Task: estimate the r²SCAN+rVV10 result for the reaction Al-O + CH3OH → Al-OCH3 + H-O of one molecule with one Al-O bond in amorphous phase of Al2O3 (at one 1.81 Å bond picked as typical, with the attacked Al bonded to 4 O, and the leaving O to 4 Al at angles of 105°, 106° and 109° to the bond, in the product) (remark: a learned potential made the glass; other bonds change too).
Answer: q_Bader(attacked Al) 2.49 e, atoms-in-molecules (AIM) net charge of the leaving oxygen -1.54 e, q_Bader(O of the molecule) -1.42 e and partial charge (Bader) on the transferred H 0.66 e